First-principles data

pristine Ir(111), surface Ir atom (bonded to 9 Ir, and to Zn of the adsorbate; level with the adsorbate-free surface's top heavy atom; one of 3 alike) beside the adsorbed product of the step ZnEt* → Zn* + Et* (earlier: ZnEt2 dissociates at its bond to Et), coverage 0.98 per nm² by r2SCAN ΔSCF on r2SCAN+rVV10 geometries (remark: its lab check passed, but had no case like this; the product may have lower forms) => Ir 4f7/2 BE (vs. EF, one-point calibration to experiment) 60.30 eV, Ir 4f7/2 chemical shift referenced to the substrate's own Ir 4f7/2 line -0.51 eV, initial-state term of ΔEB(Ir 4f7/2) relative to the substrate line -0.55 eV, core-hole screening contribution to the Ir 4f7/2 BE shift relative to the substrate signal 0.04 eV